Calculated properties

LAK on r2SCAN geometries run on amorphous form of InGaZnO4, O atom (bonded to 2 In and 1 Ga; 2.50 Å from the defect) at interstitial H (charge -1; as H on metal; nearest metals In at 1.9 Å, In at 2.2 Å, Ga at 2.6 Å, Ga at 2.6 Å and Zn at 2.8 Å) (remark: such values missed their lab check; a learned potential made the glass; usually not the lowest form at this charge) finished: oxygen-17 quadrupolar coupling C_Q = 4.30 MHz